Crystal & Symmetry & System & Theory & Remark & Result \\
\hline
the reaction SiClI* → SiCl* + I* on Co/Si-terminated CoSi(100) & - & - & harmonic transition-state theory on optB88-vdW//rev-vdW-DF2 & the same calculation in rev-vdW-DF2 missed its lab check on barriers & base-10 logarithm of the forward reaction rate constant in s⁻¹ at 200 °C 10.5; base-10 logarithm of the forward reaction rate constant in s⁻¹ at 300 °C 10.9; base-10 logarithm of the forward reaction rate constant in s⁻¹ at 400 °C 11.1; log10(k$_{rev}$/s⁻¹) at 300 °C, per site at unit coverages 11.0 \\
the gas-phase reaction InCl2(SH) → InCl2 + SH & - & - & PBE0-D3(BJ) & not checked against measurements & bond dissociation energy at 298 K (as an enthalpy) 287.2 kJ/mol; ΔS$_{rxn}$ at 298 K and 1 bar 146 J/(mol K) \\
gaseous SiMe3(SMe) & - & name: (methanethiolato)trimethylsilane & binary-encounter-Bethe (BEB) theory on Hartree-Fock orbitals with an ωB97M-V threshold & not checked against measurements & total ionization cross section at an incident electron energy of 70 eV 18.5 Å²; total ionization cross section at an incident electron energy of 100 eV 17.7 Å²; total ionization cross section at an incident electron energy of 200 eV 13.6 Å²; total ionization cross section at an incident electron energy of 500 eV 7.81 Å²; total ionization cross section at an incident electron energy of 1000 eV 4.68 Å² \\
decomposition of adsorbed SiF$_2$(CH$_3$)$_2$ to adsorbed SiF$_2$CH$_3$ and adsorbed CH$_3$ on the Mo(110) surface & - & - & rev-vdW-DF2 & not checked against measurements & reaction energy with each species adsorbed separately -1.03 eV \\
zinc-blende AlP & F-43m & Sn on P's site & DD-RSH-CAM & this method missed its lab check & lowest stable net charge -1 e \\
the gas-phase dissociative electron attachment e⁻ + RhF2(NH2) → RhF2⁻ + NH2 & - & - & PBE0-D3(BJ)//ωB97X-D3(BJ) & not checked against measurements; a ground state's spin is unsure & thermochemical reaction threshold ΔE(0 K) -0.54 eV \\
N on O's site in amorphous In-Ga-Zn oxide (In:Ga:Zn = 2:1:1) & - & at an O site originally bonded to Ga at 1.87 Å, In at 2.05 Å, In at 2.14 Å & r²SCAN & a learned potential made the glass; not checked against measurements, and a related check on crystals missed; a single hole may be bound too weakly; one site in one model & charge-state transition level (0/-) under the CBM 0.15 eV; charge-state transition level (0/-) referenced to the VBM 0.89 eV \\
wurtzite Al$_{0.75}$Sc$_{0.25}$N with hafnium substituted on 18.8% of cation sites and a compensating cation-vacancy concentration of 6.25% of cation sites & - & 0 GPa, Al$_{24}$Sc$_{12}$Hf$_9$N$_{48}$ quasirandom supercell, single configuration & HSE06 on r2SCAN+rVV10 geometries & this method missed its lab check & calculated band gap (counting any defect levels) 3.08 eV \\
clean AlN(10-10) slab & - & C atom (in C6H18HfN3; bonded to 3 H and N; C-N 1.46 Å) of the adsorbed product of the step Hf(NMe2)4 → Hf(NMe2)3* + NMe2*, coverage 1.08 × 10¹⁴ cm⁻² & PBEsol ΔSCF on r2SCAN+rVV10 geometries & its lab check passed, but had no case like this; the product may have lower forms & C 1s binding energy (referenced to the vacuum level of the adsorbate-free surface, calibrated to one measured line) 290.29 eV \\
the aqueous conversion of [TiO(C2H4NO2)(OH)2(H2O)]⁻ (distorted octahedral, singlet, ligand bound by 1 amine N and 1 carboxyl O) to [Ti(C2H4NO2)(OH)4]⁻ (octahedral, singlet, ligand bound by 1 amine N and 1 carboxyl O) & - & balanced by liquid water; ligand, in any protonation state: glycinate & LC-ωPBE-D3(BJ)/SMD//B3LYP-D4 with no outer waters & not checked against measurements & standard ΔG at 25 °C 4.6 kJ/mol \\
gas-phase dissociative electron attachment e⁻ + AlF3(PMe3) → AlF2(PMe3) + F⁻ & - & - & PBE0-D3(BJ)//ωB97X-D3(BJ) & not checked against measurements & thermochemical reaction threshold ΔE(0 K) 3.60 eV \\
RuCp2 adsorbed on Ge(100)-(2×1), with one H on each dimer atom & - & coverage 0.78 per nm², intact & ωB97M-V//r2SCAN+rVV10 & not checked against measurements & E$_{slab}$+ads − E$_{slab}$ − E$_{ads}$,free -0.66 eV \\
twin boundary on (11-28) in WC-type TaN & - & - & PBEsol & not checked against measurements & GBE (grain boundary energy) 2.801 J m-2 \\
extra H atom at an interstitial site near the amorphous Al$_2$O$_3$/amorphous InGaZn$_4$O$_7$ interface & - & 1.7 Å inside a-InGaZn$_4$O$_7$ from interface 2, coordinated by 1 O (q = +1) or 2 Zn (q = -1), E$_F$ = E$_V$ of a-InGaZn$_4$O$_7$, H$_2$ molecule reference & r²SCAN & one site in one model; not checked against measurements & formation energy (q = 0) 2.22 eV; formation energy (q = -1) 2.94 eV \\
the aqueous equilibrium [Al(H2O)6]³⁺ + H2P2O7²⁻ ⇌ [Al(H2P2O7)(H2O)5]⁺ + H2O & - & ligand, in any protonation state: pyrophosphate & ωB97M-V/C-PCM//B3LYP-D4 with no outer waters & the same calculation in ωB97M-V/SMD missed its lab check & log₁₀ K$_{bind}$ (25 °C) 28.6 \\
reaction Al(N(CH3)2)2(MeCp)* → Al(N(CH3)2)2* + (MeCp)* on Al/Sc-terminated Al3Sc(111) & - & - & harmonic transition-state theory on rev-vdW-DF2 & this method missed its lab check on barriers & base-10 logarithm of the forward reaction rate constant in s⁻¹ at 200 °C 10.6; base-10 logarithm of the forward reaction rate constant in s⁻¹ at 300 °C 11.2; base-10 logarithm of the forward reaction rate constant in s⁻¹ at 400 °C 11.6; log10(k$_{rev}$/s⁻¹) at 300 °C, per site at unit coverages 2.4; log10 γ at 300 °C, γ = reaction probability per gas-surface collision 0.0 \\
bilayer of α-In2Se3-type Ga2S3 (fourfold side down) on α-In2Se3-type Ga2S3 (fourfold side up) sliding from AcBbA BaAcB to AcBbA CbBaC stacking & - & site letters run upward through the stack, cations lowercase and anions uppercase & optB86b-vdW & not checked against measurements & lattice parameter fixed to that of the isolated monolayer 3.610 Å \\
appearance of H⁺ from gaseous SiHClI under electron impact (co-products: SiClI + 2 e⁻) & - & - & CCSD(T)//ωB97X-D3(BJ) & not checked against measurements & thermochemical reaction threshold ΔE(0 K) 15.65 eV \\
alpha-quartz silica & P3$_2$21, no. 154 & $\mathrm{N_{i}}$ defect, charge 0, spin 1/2, about C1 symmetry, nucleus: O with 1 N at 1.31 Å, part of the defect and with the most spin & HSE06 & - & ¹⁷O isotropic hyperfine coupling constant -43.7 MHz; ¹⁷O axial hyperfine parameter b with A∥ = a + 2b -99.6 MHz; ¹⁷O C$_Q$ 15.3 MHz; η$_{EFG}$ 0.52; local spin population from Voronoi analysis 0.575 electrons; s-orbital spin population in the atom's PAW sphere 0.009 electrons \\
gas-phase reaction InBr3(PH3) → InBr3 + PH3 & - & - & a collision-limit estimate on r2SCAN-D4//PBE0-D3(BJ) & not checked against measurements & maximum possible log10 k∞ at 200 °C, k∞ in s⁻¹ 10.0; maximum possible log10 k∞ at 300 °C, k∞ in s⁻¹ 11.3; maximum possible log10 k∞ at 400 °C, k∞ in s⁻¹ 12.1 \\
low-density a-InGaZnO$_4$ model with ρ = 4.75 g·cm⁻³ & - & O atom (bonded to 1 In, 1 Ga and 1 Zn at 1.80 to 2.10 Å), quenched, defect-free, sample ID 6 & r2SCAN with semicore states & such values missed their lab check; a learned potential made the glass & oxygen-17 quadrupolar coupling C_Q -4.30 MHz \\
silicon (Si) & - & $\mathrm{Co_{Si}}$ defect, uncharged, spin moment 1 μ$_B$ per defect, 1e20 defects per cm³ & r2SCAN + T-matrix and Boltzmann transport & this method missed its lab check; leaves out scattering by the defect's spin or reorientation; rough, as its electronic state depends on the k-points & lattice thermal conductivity (T = 300 K, boundary mean free path Λ$_b$ = 20 nm) 12.2 W m⁻¹ K⁻¹; lattice thermal conductivity (T = 300 K, boundary mean free path Λ$_b$ = 100 nm) 21.6 W m⁻¹ K⁻¹; lattice thermal conductivity (T = 300 K, boundary mean free path Λ$_b$ = 1000 nm) 28.9 W m⁻¹ K⁻¹ \\
amorphous hydrogenated silicon-rich nitride (SiN:H) with 13 atomic percent hydrogen (simulation cell Si$_{52}$N$_{56}$H$_{16}$) & - & reaction Si-N + H2O → Si-OH + H-N of one molecule with one Si-N bond, N bound to 3 Si is displaced from Si with 1 H and 3 N ligands, at a single representative 1.75 Å bond forming Si–N–Si angles of 108° and 125° & PBE0-D3(BJ) on r2SCAN+rVV10 geometries & the same calculation in r2SCAN+rVV10 missed its lab check on reaction energies; the glass is a bond-switching model; the attacked bond doesn't fully break & reaction energy relative to the gas-phase molecule and the pristine glass (negative = exothermic) 0.97 eV \\
nitrogen-containing SiO$_2$ on the ±(0001) surfaces of 4H-SiC & - & added O atom (bonded to 1 C at 1.37 Å and 1 Si at 1.58 Å with an angle of 143°; 0.5 Å into the 4H-SiC from the interface at the C face (000-1) of 4H-SiC) at interstitial O (charge 0; 0.5 Å into the 4H-SiC from the interface at the C face (000-1) of 4H-SiC) in a stack & r2SCAN ΔSCF on HSE06 geometries & atoms' shifts narrowly missed their lab check; one small model of the interface; a lower structure may be missing; includes this model's interface dipole & O 1s binding energy shift relative to the average inside the defect-free amorphous SiO$_2$ -0.32 eV \\
the gas-phase reaction RhH(CO)4 → Rh(CO)4 + H & - & - & optB88-vdW//PBE0-D3(BJ) & not checked against measurements & ΔH$_{rxn}$ at 298 K 273.5 kJ/mol \\
corundum (aluminum oxide) & - & $\mathrm{P_{O}}$ defect & r²SCAN & - & Q$_{Bader}$(P), q = +7 3.90 e; Q$_{Bader}$(P), q = +5 2.16 e; Q$_{Bader}$(P), q = +4 1.50 e; Q$_{Bader}$(P), q = +3 0.67 e; Q$_{Bader}$(P), q = +1 -0.96 e; Q$_{Bader}$(P), q = 0 -1.65 e \\
reaction RuI* → Ru* + I* on Ru/Si-terminated CsCl-type RuSi(110) & - & - & rev-vdW-DF2 & - & length of the breaking Ru-I bond in the transition state 3.96 Å; imaginary frequency of the transition state (magnitude, rigid slab) 36 cm^-1; net QTAIM charge on the adsorbate in the transition state -0.93 e; change in forward activation energy on including zero-point energy -0.01 eV \\
an O vacancy with added N near the interface of amorphous SiO2 on amorphous InGaZnO4 (model 2) & - & 1.3 Å into the amorphous InGaZnO4 from interface 2 & HSE06 & one site in one model; this method missed its lab check & isotropic 14N hyperfine splitting constant of the atom bearing the most spin density, in the 0 charge state 29.1 MHz \\
amorphous WO$_3$ surface bearing 4.1 OH groups per square nanometer, a model of the native oxide on W metal & - & reaction C2H3O2* + H2O → AcOH + OH* at a full inhibitor layer of acetic acid (bound by AcOH + OH* → C2H3O2* + H2O; 3.4 per nm²), 1.46 nm² surface unit cell & rev-vdW-DF2//r2SCAN+rVV10 & r2SCAN+rVV10 missed its lab check on layers' densities and losses; a higher saddle may lie on the way; one patch of a glass that a learned potential made; other bonds change too & E$_{TS}$ − E$_{IS}$, with the adsorbed state as initial state (IS) 1.79 eV \\
SiO2 on Si(001) & - & Si atom (bonded to 4 Si at 2.38 to 2.47 Å; 0.9 Å into the Si from the interface) in a stack & HSE06 ΔSCF & atoms' shifts narrowly missed their lab check; one small model of the interface; the frozen core made Si's shifts 12% too large in test molecules & E$_B$ − ⟨E$_B$⟩ for Si 2p (average taken inside the Si layer) 0.36 eV \\
Mo/o-Hf$_{0.5}$Zr$_{0.5}$O$_2$/Mo stack in short circuit ((001)-oriented Pca2_1 film, (110)-oriented metal) & - & 8 cation planes thick, ordered alloy, bcc Mo strained to fit the film, abrupt single-domain model, polarization counted from cubic fluorite, with 1/2 O removed and 1/2 N added for each outermost cation at its top interface, polarized toward the top interface & RPBE on r2SCAN+rVV10 geometries & not checked against measurements & change in electron barrier height at the top interface relative to the stoichiometric interface -0.05 eV \\
2H-MoS2 & P63/mmc & Cr on Mo's site & r2SCAN+rVV10 with HSE06 band edges & this method missed its lab check & maximum stable charge state, q$_{max}$ 0.00 e; lowest stable net charge -1 e \\